Compound  Method  Remark  Reaction energy at infinite separation of the adsorbed species [eV]
elementary step Rh(CH2CHCH2)(CO)2* + O* → Rh(CO)2* + CH2CH(CH2)O* on Rh(211)  optB88-vdW//rev-vdW-DF2  this method puts whole depositions too far uphill  1.01